Calculated properties

compound  symmetry  theory  result
MoGaSb  I4mm  PBEsol+DMFT  theoretical electronic band gap 0.0 eV
In3Pt2  C2/m  hybrid DFT (HSE06)  density of electronic states g(E) within roughly 0.4 eV on either side of the Fermi level 0.195 states/eV per atom